First-principles data

Calculations on Tl2SnCl6 (space group Fm-3m) with r2SCAN (remark: doubtful) yield a hole effective mass (harmonic mean over directions) of 1.589 m_0.
With PBE, we obtain for Mg2Cd3STe4 (space group Cm) (-1.6% uniaxial strain along [010]) a hole effective mass (harmonic mean over directions) of 0.521 m_0, a total energy per atom referenced to zero strain of 1.147 meV per atom and a uniaxial stress (tension positive) of -0.654 GPa.
With PBEsol, we obtain for NaLaHf2O6 (space group Amm2) a hole effective mass (harmonic mean over directions) of 1.425 m_0.
With r2SCAN+rVV10, we obtain for SnHfO4 (space group P-421m) (-1.5% uniaxial strain along [110]) a hole effective mass (harmonic mean over directions) of 1.685 m_0.
With PBEsol, we obtain for BaHfS3 (space group Pm-3m) a hole effective mass (harmonic mean over directions) of 0.550 m_0, a Voigt–Reuss–Hill shear modulus of 45.60 GPa, a polycrystalline Young's modulus (Hill) of 115.7 GPa, a ΔE (vs. P4mm phase) of 0.00 meV per atom and a Hill-averaged Poisson ratio of 0.269.
Calculations on TiSi3C4 (space group P3m1) (-4.5% uniaxial strain along [11-20]) with LDA yield a hole effective mass (harmonic mean over directions) of 0.716 m_0, a total energy per atom referenced to zero strain of 28.56 meV per atom and a uniaxial stress (tension positive) of -19.28 GPa.
Calculations on YIn2GaO6 (space group R3) with PBE yield a hole effective mass (harmonic mean over directions) of 1.910 m_0.
With GLLB-SC, we obtain for beta-SbO2 (space group C2/c) (+1.6% uniaxial strain along [001]) a hole effective mass (harmonic mean over directions) of 2.183 m_0.
Calculations on Na2KS3 (space group Amm2) (+1.5% uniaxial strain along [100]) with PBE yield a hole effective mass (harmonic mean over directions) of 1.411 m_0, a total energy per atom referenced to zero strain of 0.466 meV per atom and a uniaxial stress (tension positive) of 0.491 GPa.
With LDA, we obtain for B2NP (space group P-6m2) a hole effective mass (harmonic mean over directions) of 0.081 m_0.
Calculations on SnSSe (space group Cc) with r2SCAN (remark: doubtful) yield a hole effective mass (harmonic mean over directions) of 1.002 m_0.
Calculations on W2Mo2SSe7 (space group Pm) (+1.5% biaxial strain in the (001) plane) with LDA yield a hole effective mass (harmonic mean over directions) of 0.821 m_0.
Calculations on SrSnO3 (space group Cmmm) (on the lattice of SrTiO3) with PBEsol (remark: doubtful) yield a hole effective mass (harmonic mean over directions) of 0.920 m_0.
With PBEsol, we obtain for Li2MnO2F (space group Cc) (-2% biaxial strain in the (001) plane) (remark: doubtful: the gap is so narrow that the bands may be inverted) a hole effective mass (harmonic mean over directions) of 1.758 m_0.
Calculations on Sr2HfGeO6 (space group Fm-3m) with revPBE yield a hole effective mass (harmonic mean over directions) of 1.204 m_0.
Calculations on Cd5Zn3S7Se (space group P3m1) with PBE yield a hole effective mass (harmonic mean over directions) of 0.456 m_0.